Computed values

| Formula | Case | Method | Remark | Result |
|---|---|---|---|---|
| near-interface oxygen vacancy in a-Al2O3/a-In3GaZn2O8 | interface 2, depth 2.8 Å into a-In3GaZn2O8, CN(Ga) = 1, CN(In) = 1, CN(Zn) = 1 | HSE06 | one site in one model; a metastable level; the glass itself may hold the carrier; includes a wider rearrangement of the stack; not converged with the cell's size; this method missed its lab check | (+1/0) charge transition level above the VBM of amorphous In3GaZn2O8 2.14 eV; depth of the (+1/0) defect level below the conduction band edge of amorphous In3GaZn2O8 0.12 eV; (+1/0) charge transition level above the VBM of amorphous Al2O3 2.63 eV; depth of the (+1/0) defect level below the conduction band edge of amorphous Al2O3 2.80 eV |
| O vacancy whose neighbors include 2 N in place of 2 O, near the interface of a-HfO2 on a-In3GaZn2O8 | 0.5 Å from interface 1 on the amorphous In3GaZn2O8 side | TASK | one site in one model; a metastable level in HSE06; the glass itself may hold the carrier; the same calculation in HSE06 missed its lab check | (+1/0) charge transition level above the VBM of amorphous In3GaZn2O8 0.47 eV; (0/-1) charge transition level above the VBM of amorphous In3GaZn2O8 1.48 eV; (-1/-2) charge transition level above the VBM of amorphous In3GaZn2O8 1.36 eV |